Calculated properties

- gas-phase reaction Ru(tmm)(CO)2 + Si(OOH)(OSiH3)3 → RuH(OOSi(OSiH3)3)(tmm)(CO)2, second reactant: a molecular model of a hydroperoxide; surface modeled: silica; tmm: trimethylenemethane: PBE0-D3(BJ)//ωB97X-D3(BJ) (remark: not checked against measurements) enthalpy barrier at 298 K with respect to the free reactants on the singlet potential energy surface 48.0 kJ/mol
- an isolated pair of neutral He and N atoms, lowest electronic state found, relative to the separate atoms: scalar-relativistic CCSD(T) (remark: not checked against measurements) interatomic potential at 0.25 Å 264.7 eV, interatomic potential at 0.3 Å 177.0 eV, interatomic potential at 0.35 Å 120.7 eV, interatomic potential at 0.4 Å 83.52 eV, interatomic potential at 0.45 Å 58.57 eV, interatomic potential at 0.5 Å 41.60 eV
- clean (110) surface of tungsten, reaction MoCl5 → MoCl4* + Cl* at a full inhibitor layer of N,N-dimethylaniline (bound by PhNMe2 → C8H10N* + ½ H2; 2.0 per nm²), less one molecule per cell,, 1.48 nm² cell, gas at 10 Pa: transition-state theory on rev-vdW-DF2//r2SCAN+rVV10 (remark: not checked against measurements; the product can fall back, so it assumes a further step that takes 1 s; with estimated vibrations) log10 of the site-normalised net rate (s⁻¹) at 250 °C, parallel reactions not considered -0.9, log10 of the site-normalised net rate (s⁻¹) at 400 °C, parallel reactions not considered -0.5, log10 of the site-normalised net rate (s⁻¹) at 550 °C, parallel reactions not considered -0.2
- wurtzite GaN with Mg on 25% of the cation sites and W on 8.33% of the cation sites, stress-free, one quasi-random Ga32Mg12W4N48 cell, single domain: DFT (PBEsol) (remark: not checked against measurements) second-order elastic constant C11 257 GPa, second-order elastic constant C12 108 GPa, second-order elastic constant C13 89 GPa, second-order elastic constant C33 257 GPa, second-order elastic constant C44 69 GPa
- MoS2 (monolayer), one impact of a neutral 25 eV Ar atom, incident along the normal, aimed at a point 0.1 Å from the middle of the widest gap between the top atoms, on a line that passes 1.73 Å from S at the top and 1.87 Å from S at the top, slab at 0 K, at the moment of the greatest force on the projectile: r2SCAN+rVV10 on r2SCAN geometries (remark: not checked against measurements; one trajectory, not a mean) PE vs. resting slab + distant projectile 10.90 eV
- a-In–Ga–Zn–O with cation ratio In:Ga:Zn = 1:1:4, Zn atom (neighbours O at 1.92, 2.04, 2.08 and 2.11 Å; nearest metal Zn at 2.76 Å; 1.85 Å from the defect) at an O vacancy (charge +1; the missing O was bonded to 4 Zn; nearest metals Zn at 1.8 Å, Zn at 1.9 Å, Zn at 2.0 Å, Zn at 3.0 Å and Zn at 3.3 Å): LAK on r2SCAN geometries (remark: not checked against measurements; a learned potential made the glass; it may ionize in a larger cell; the isotropic part lacks core polarization; this form is never the stable one in HSE06) isotropic ⁶⁷Zn hyperfine coupling constant 17.2 MHz, principal ⁶⁷Zn hyperfine coupling constant of smallest magnitude 13.1 MHz, intermediate-magnitude principal component of the zinc-67 hyperfine interaction 16.2 MHz, ⁶⁷Zn hyperfine principal value (largest in magnitude) 22.4 MHz
- beta-gallium oxide, platinum substituting for gallium, in its lowest form at each charge: DD-r2SCAN (remark: not checked against measurements) (+1/0) thermodynamic transition level above the valence band edge 4.16 eV, pressure coefficient of ε(+1/0) − E_V 21 meV/GPa, pressure dependence of the (+1/0) level depth below E_C, d(E_C − E_T)/dP 24 meV/GPa
- wurtzite AlN with Zn on 16.7% of the cation sites and Si on 16.7% of the cation sites, (0001) film at -3% biaxial strain, one quasi-random Al32Zn8Si8N48 cell, single domain: DFT (PBEsol) (remark: not checked against measurements) second-order elastic constant C11 411 GPa, second-order elastic constant C12 175 GPa, second-order elastic constant C13 115 GPa, second-order elastic constant C33 440 GPa, second-order elastic constant C44 90 GPa
- amorphous In-Ga-Zn oxide (In:Ga:Zn = 3:1:2), In atom (bonded to 5 O at 1.99 to 2.24 Å), defect-free, quenched sample 1: r2SCAN meta-GGA (remark: such values missed their lab check, which had only other elements; a learned potential made the glass) ¹¹⁵In quadrupolar coupling constant C_Q -270 MHz, η (EFG) 0.62
- the reaction TiCl4(g) + 7/2 [AlI3]2(g) + 13/2 H2(g) → Al3Ti(s) + 4 AlClI2(g) + 13 HI(g): r2SCAN+rVV10//rev-vdW-DF2 (remark: this method missed its lab check, putting depositions too far uphill) E_elec(products) − E_elec(reactants) 15.43 eV, Gibbs free energy change at 200 °C for gaseous reactants and products each at 1 bar 10.33 eV, Gibbs free energy change at 300 °C for gaseous reactants and products each at 1 bar 9.39 eV, Gibbs free energy change at 400 °C for gaseous reactants and products each at 1 bar 8.47 eV
- FeSi-type RuSi in P213, interstitial Zn, with the pure elements as reservoirs: rev-vdW-DF2 with HSE06 band edges (remark: an unsure finite-size correction; a lower state may be missing; not checked against measurements) midgap formation energy 4.60 eV, lowest-formation-energy charge state at midgap 1 e
- the reaction H2O* + O* → 2 OH* on Ir(211): r2SCAN+rVV10//rev-vdW-DF2 (remark: the same calculation in rev-vdW-DF2 missed its lab check) E_act vs. separately adsorbed reactants 0.40 eV
- polar Pca2₁ HfO2 containing Sr on 3.12% of cation sites together with compensating O-site vacancies on 1.56% of O sites, stress-free, one quasi-random Hf31SrO63 cell: r2SCAN+rVV10 (remark: not checked against measurements) B_VRH 217 GPa, G_H 113 GPa
- amorphous In-Zn oxide (In:Zn = 5:1), O atom (bonded to 4 In; 3.13 Å from the defect) at an O vacancy holding one H (charge +1; as H on metal; the missing O was bonded to 4 In and 1 Zn; nearest metals Zn at 1.9 Å, In at 2.4 Å, In at 2.6 Å, In at 2.8 Å and In at 2.8 Å): HSE06 on r2SCAN geometries (remark: such values missed their lab check; a learned potential made the glass) NQCC C_Q for ¹⁷O 1.52 MHz
- amorphous ternary oxide containing indium and zinc in a mole ratio of 1 to 3, O atom (neighbours Zn at 1.97 Å (which has 4 O), Zn at 1.99 Å (4 O), Zn at 2.00 Å (4 O), Zn at 2.17 Å (5 O); 2.41 Å from the defect) at interstitial H (charge 0; as H on metal; nearest metals Zn at 1.8 Å, Zn at 1.8 Å, Zn at 2.4 Å, Zn at 3.0 Å and Zn at 3.1 Å): r2SCAN meta-GGA (remark: a learned potential made the glass; the structure isn't a minimum in HSE06; this form is never the stable one in HSE06) isotropic hyperfine interaction constant of the ¹⁷O nucleus -29.5 MHz, ¹⁷O hyperfine coupling A_xx (smallest-magnitude principal value) -0.8 MHz, intermediate-magnitude principal value of the ¹⁷O hyperfine tensor -1.0 MHz, largest-magnitude principal value of the ¹⁷O hyperfine tensor -86.6 MHz
- (CH3)3CN* adlayer on hexagonal MoSi2(10-11) (Si termination), 1.07 nm² cell: optB88-vdW//rev-vdW-DF2 (remark: not checked against measurements; the surface itself rearranges; a forced packing, past saturation) adlayer formation energy per adsorbate at 4.7 nm⁻², from CH4(g), NH3(g) and H2(g) 2.68 eV
- a-In–Ga–Zn–O with cation ratio In:Ga:Zn = 1:2:1, O atom (bonded to 2 In and 1 Ga; 3.74 Å from the defect) at an O vacancy (charge 0; the missing O was bonded to 1 In and 2 Ga; nearest metals Ga at 1.4 Å, In at 1.7 Å, Ga at 2.9 Å, Zn at 3.3 Å and Ga at 3.4 Å): r2SCAN meta-GGA (remark: not checked against measurements; a learned potential made the glass; with the core hole its sign may differ) O 1s BE shift (initial state only) vs. mean O BE of the defect-free film -0.29 eV, O 1s binding energy shift in the initial-state approximation, relative to the same atom without the defect -0.23 eV
- aqueous Si(OH)3-OSi(OH)3 + HF2⁻ reaction (Si–O cleavage, SiO2 cluster model), 6 further explicit waters, etchant at 1 mol/L, associative path: PBE0-D3(BJ)/SMD//B3LYP-D4 (remark: this method missed its lab check) Gibbs energy change ΔG for forming the prereaction complex from the separated reactants at 25 °C -10.5 kJ/mol, Gibbs free energy of the first transition state (Si-F bond formation) relative to the separated reactants at 25 °C 41.0 kJ/mol, relative Gibbs energy of the intermediate adduct (25 °C, separated reactants taken as zero) 15.0 kJ/mol, ΔG(TS2, Si–O cleavage + H transfer) vs. separated reactants at 25 °C 33.0 kJ/mol, Gibbs free energy change from the separated reactants to the product complex at 25 °C -6.7 kJ/mol
- clean (0001) surface of ruthenium, MoO2Cl2 adsorbed on a full inhibitor layer of acetic acid (bound by AcOH → C2H3O2* + ½ H2; 7.6 per nm²), less one molecule per cell,, 1.57 nm² cell: rev-vdW-DF2//r2SCAN+rVV10 (remark: not checked against measurements; the adsorbed precursor is ionized, so this holds only at about one per cell) molecular adsorption energy, E(surface + molecule) − E(surface) − E(molecule) -0.62 eV
- gas-phase dissociative electron attachment e⁻ + Sn(tBu)(NMe2) → Sn(NMe2) + tBu⁻: r2SCAN-D4//ωB97X-D3(BJ) (remark: not checked against measurements) thermochemical reaction threshold ΔE(0 K) 1.86 eV
- monoclinic HfO2 in P21/c, interstitial Ti, charge +1, spin 1/2, about Ci symmetry, nucleus: Hf with 7 O at 2.03 to 2.25 Å, 4.95 Å from the atom with the most spin, mean of 2 alike: PBEsol on HSE06 geometries (remark: hardly checked against measurements for such a metal; the isotropic part lacks core polarization) Hf-177 isotropic HFCC 5.99 MHz, dipolar ¹⁷⁷Hf hyperfine coupling constant T (A∥ = a_iso + 2T) 0.45 MHz
- Ni_5 on the (101) face of α-cristobalite SiO2, single silanol number 4.9 OH/nm², lowest form found, unreacted with the surface: r2SCAN+rVV10 (remark: this method missed its lab check; rests on an intact structure that is metastable against reacting with the surface) average adatom–adatom binding energy per atom of the cluster, isolated-adatom reference (positive = attractive) 1.41 eV, formation energy per atom with respect to bulk metal 2.25 eV, average binding energy per atom of the supported cluster, free-atom reference (positive = bound) 2.60 eV, energy to split into supported clusters of 3 and 2 atoms 2.84 eV
- [Au(H2O)4]³⁺ + C3H4N2 ⇌ [Au(C3H4N2)(H2O)3]³⁺ + H2O in water, ligand, in any protonation state: imidazole: DLPNO-CCSD(T)/CBS//B3LYP-D4 plus ωB97M-V/SMD solvation with no outer waters (remark: the same calculation in ωB97M-V/SMD missed its lab check; the method's mean absolute error on like measurements is 9.5 log units) base-10 logarithm of the binding constant K at 25 °C 22.2
- gas-phase ion-pair dissociation e⁻ + CoBr(CO)2 → Co(CO)2⁺ + Br⁻ + e⁻: ωB97M-V//ωB97X-D3(BJ) (remark: not checked against measurements) thermochemical reaction threshold ΔE(0 K) 6.77 eV